GGA-PBEsol run on Mn2PdSSe2 (P3m1) finished: ρ_calc = 6.585 g cm⁻³, ⟨d_NN⟩ = 2.503 Å, unit-cell edge length a = 3.669 Å, c lattice constant = 8.790 Å, average distance from the Pd site to its 3 nearest neighbors = 2.477 Å